{"compound": "strontium lanthanum copper antimonide (SrLaCu₂Sb₂)", "space_group": "P-3m1", "system": "(11-20) facet, 8.8-Å-thick slab", "method": "HSE06 hybrid DFT", "density of states N(E) averaged over approximately E_F ± 0.2 eV [states/eV per atom]": 0.243}
{"compound": "scandium tin oxide (Sc₆Sn₂O)", "space_group": "Fm-3m", "system": "(111) facet, 10.2-Å-thick slab", "method": "HSE06 hybrid DFT", "density of states N(E) averaged over approximately E_F ± 0.2 eV [states/eV per atom]": 0.946}
{"compound": "tin bismuth telluride (Sn₃BiTe₄)", "space_group": "R-3m", "system": "(10-10) facet, 6.6-Å-thick slab", "method": "DFT (PBEsol)", "density of states N(E) averaged over approximately E_F ± 0.2 eV [states/eV per atom]": 0.333}
{"compound": "Mg-Ag-Cu compound Mg₄AgCu", "space_group": "I422", "method": "r2SCAN meta-GGA", "density of states N(E) averaged over approximately E_F ± 0.2 eV [states/eV per atom]": 0.311}
{"compound": "W-Rh-Al compound WRh₃Al₂", "system": "film with its surfaces parallel to the (101) planes, ~11 Å slab cut parallel to the {301} planes of the tetragonal parent structure", "method": "r2SCAN meta-GGA", "density of states N(E) averaged over approximately E_F ± 0.2 eV [states/eV per atom]": 0.436}
{"compound": "ScPt2Zn", "space_group": "P4/mmm", "system": "(110) surface, 4.7 Å film", "method": "vdW-DF", "density of states N(E) averaged over approximately E_F ± 0.2 eV [states/eV per atom]": 0.350}
{"compound": "hafnium tantalum carbide (HfTaC₂)", "space_group": "P4/nmm", "system": "(110) facet, 4.5-Å-thick slab", "method": "DFT (PBEsol)", "density of states N(E) averaged over approximately E_F ± 0.2 eV [states/eV per atom]": 0.330}
{"compound": "Ba-Ca-Au compound BaCa₂Au₂", "space_group": "Cmc2₁", "method": "WC", "remark": "doubtful", "density of states N(E) averaged over approximately E_F ± 0.2 eV [states/eV per atom]": 0.701}
{"compound": "Pt₂S₂Se₄Ta", "space_group": "Cm", "system": "freestanding sheet, layer count 2", "method": "rVV10", "density of states N(E) averaged over approximately E_F ± 0.2 eV [states/eV per atom]": 0.470}
{"compound": "Mg-Bi compound Mg₈Bi", "space_group": "I4/mmm", "system": "(101) facet, 12.1-Å-thick slab", "method": "HSE06 hybrid DFT", "density of states N(E) averaged over approximately E_F ± 0.2 eV [states/eV per atom]": 0.416}
{"compound": "Y2ZrN3", "space_group": "P-3m1", "method": "DFT-LDA", "density of states N(E) averaged over approximately E_F ± 0.2 eV [states/eV per atom]": 0.194}
{"compound": "indium sulfide (In₅S₇)", "space_group": "C2/m", "system": "(110) facet, 3.6-Å-thick slab", "method": "r2SCAN meta-GGA", "density of states N(E) averaged over approximately E_F ± 0.2 eV [states/eV per atom]": 0.402}
{"compound": "Ti-Pt compound TiPt", "space_group": "P4/mmm", "method": "HSE06 hybrid DFT", "density of states N(E) averaged over approximately E_F ± 0.2 eV [states/eV per atom]": 0.775, "mean Fermi velocity ⟨v_F⟩ [10⁵ m/s]": 5.172}
{"compound": "Sr2AuIn3", "space_group": "Cm", "method": "mTASK", "density of states N(E) averaged over approximately E_F ± 0.2 eV [states/eV per atom]": 0.407}
{"compound": "Ba-Ca-Ag compound Ba₄CaAg", "space_group": "P4/mmm", "system": "(110) facet, 11.6-Å-thick slab", "method": "r²SCAN+SOC", "density of states N(E) averaged over approximately E_F ± 0.2 eV [states/eV per atom]": 1.290}
{"compound": "Mg5Rh6Sn", "space_group": "Cmmm", "system": "(010) surface, 19.7 Å film", "method": "HSE06 hybrid DFT", "remark": "doubtful", "density of states N(E) averaged over approximately E_F ± 0.2 eV [states/eV per atom]": 0.378}
{"compound": "Ta-Mo compound Ta₅Mo", "space_group": "P4/mmm", "system": "(110) facet, 4.6-Å-thick slab", "method": "HSE06 hybrid DFT", "density of states N(E) averaged over approximately E_F ± 0.2 eV [states/eV per atom]": 1.031}
{"compound": "Hf₂S₄Te₂V", "space_group": "C2/m", "method": "r²SCAN+D3(BJ)", "remark": "doubtful", "density of states N(E) averaged over approximately E_F ± 0.2 eV [states/eV per atom]": 0.293}
{"compound": "Cr4Ru", "system": "(100) film, about 10 Å thick ({210} on the underlying cubic axes), with Ta for the outermost Cr", "method": "r2SCAN meta-GGA", "remark": "doubtful", "density of states N(E) averaged over approximately E_F ± 0.2 eV [states/eV per atom]": 0.592, "spin polarization near E_F [%]": -18.37, "largest local spin magnetic moment μ_spin [Bohr magnetons]": 2.906}
{"compound": "(001) AsSU surface", "space_group": "P4/nmm", "system": "7.9-Å-thick slab", "method": "DFT (PBEsol)", "density of states N(E) averaged over approximately E_F ± 0.2 eV [states/eV per atom]": 1.897, "spin polarization near E_F [%]": 82.85, "largest local spin magnetic moment μ_spin [Bohr magnetons]": 2.048}
{"compound": "titanium germanide (TiGe)", "space_group": "Cmcm", "system": "(001) facet, 12.8-Å-thick slab", "method": "GAM", "density of states N(E) averaged over approximately E_F ± 0.2 eV [states/eV per atom]": 0.524}
{"compound": "Sc-Ir-Al compound ScIrAl₂", "space_group": "Cmcm", "system": "(001) facet, 10.5-Å-thick slab", "method": "r²SCAN+SOC", "density of states N(E) averaged over approximately E_F ± 0.2 eV [states/eV per atom]": 0.485}
{"compound": "V-Al compound V₅Al", "space_group": "Cmmm", "system": "(100) facet, 8.6-Å-thick slab", "method": "BEEF-vdW", "density of states N(E) averaged over approximately E_F ± 0.2 eV [states/eV per atom]": 1.269}
{"compound": "manganese ruthenium arsenide (MnRu₂As)", "space_group": "Fm-3m", "system": "(110) facet, 4.2-Å-thick slab", "method": "DFT (PBEsol)", "density of states N(E) averaged over approximately E_F ± 0.2 eV [states/eV per atom]": 1.167, "spin polarization near E_F [%]": 49.15, "largest local spin magnetic moment μ_spin [Bohr magnetons]": 3.352}